Computed values

amorphous H12Si108 (a-Si:H, 10 at.% H), reaction Si-H + H2O → Si-OH + H2 of one molecule with one Si-H bond, at one 1.5 Å bond picked for a low product, with the attacked Si bonded to 1 H and 3 Si, and the leaving H to 1 Si
functional: PBE0-D3(BJ) on r2SCAN+rVV10 geometries
remark: a learned potential made the glass
calculated gap of the cell at Γ (before the molecule comes): 2.23 eV
calculated gap of the cell at Γ (with the molecule beside it, before it reacts): 2.23 eV
calculated gap of the cell at Γ (at the transition state): 2.25 eV
calculated gap of the cell at Γ (in the product): 2.23 eV

Ta(110) with Co in a quarter of its top layer
functional: RPBE
remark: the slab's magnetism may be an artefact; the added element's arrangement is assumed
work function: 4.2 eV

InGaZnO4 (amorphous, quench rate = 3 K/ps), O atom (bonded to 2 In and 1 Zn at 1.91 to 2.09 Å), sample 7, generated by quenching, no defect introduced
functional: r2SCAN with semicore states
remark: such values missed their lab check; a learned potential made the glass
quadrupole coupling C_Q of ¹⁷O: 5.37 MHz

amorphous In-Ga-Zn oxide (In:Ga:Zn = 3:2:1), In atom (neighbours O at 2.02, 2.10, 2.10 and 2.16 Å; nearest metal In at 3.34 Å; 4.11 Å from the defect) at an O vacancy (charge +1; the missing O was bonded to 3 In and 1 Ga; nearest metals In at 1.6 Å, Ga at 2.0 Å, In at 2.5 Å, In at 2.7 Å and Zn at 3.3 Å)
functional: HSE06 on r2SCAN geometries
remark: a learned potential made the glass; it may ionize in a larger cell; this form is never the stable one in HSE06
net s spin on the atom (in its PAW sphere): 0.018 electrons
net p spin on the atom (in its PAW sphere): 0.003 electrons
net d spin on the atom (in its PAW sphere): 0.000 electrons

gaseous Mo(OMe)⁻, quintet, anion of: methoxomolybdenum
functional: r2SCAN-D4//ωB97X-D3(BJ)
electronic energy of the septet relative to the quintet: 0.03 eV

amorphous Ga-Zn oxide (Ga:Zn = 5:1), Ga atom (neighbours O at 1.88, 1.90 and 1.90 Å; nearest metal Ga at 2.83 Å; 1.98 Å from the defect) with the most spin in its sphere at an O vacancy (charge +1; the missing O was bonded to 3 Ga; nearest metals Ga at 2.0 Å, Ga at 2.4 Å, Ga at 2.5 Å, Ga at 3.1 Å and Zn at 3.5 Å)
functional: HSE06 on r2SCAN geometries
remark: not checked against measurements; a learned potential made the glass; this method's Ga and In couplings were 30 to 70% too small in two measured radicals; the isotropic part lacks core polarization; this form is never the stable one in HSE06
isotropic ⁶⁹Ga hyperfine coupling: 3936 MHz
principal ⁶⁹Ga hyperfine value (smallest in size): 3853 MHz
principal ⁶⁹Ga hyperfine value (middle in size): 3855 MHz
principal ⁶⁹Ga hyperfine value (largest in size): 4101 MHz

grain boundary diffusion of P along the Σ5 (310)[001] symmetric tilt grain boundary in fcc Cu
functional: RPBE
remark: the same calculation in r2SCAN missed its lab check
migration barrier of the pair of substitutional P and a vacancy on Cu sites (along [001]): 0.63 eV
migration barrier of the pair of substitutional P and a vacancy on Cu sites (along [1-30]): 1.03 eV
migration barrier of the P interstitial or interstitialcy (along [001]): 0.50 eV

(10-10)-oriented AlN whose outermost Al atoms each carry one OH and whose outermost N atoms each carry one H, Mo atom (in ClMoO2; bonded to 2 O and Cl, and to 2 O of the surface) of the adsorbed product of the step O-H* + MoO2Cl2 → O-MoO2Cl* + HCl, surface coverage 1.08 nm⁻²
functional: r2SCAN ΔSCF on r2SCAN+rVV10 geometries
remark: its lab check passed, but had no case like this; the surface is metastable, as it has a lower form; its calibration, in a metal, may not carry over; the product may have lower forms; less sure, as electrons probably drifted into a level that the hole pulls down; functionals disagree widely; less sure for a transition metal in a compound
core-level Mo 3d5/2 binding energy (from the vacuum level of the adsorbate-free surface, calibrated to one measured line): 237.37 eV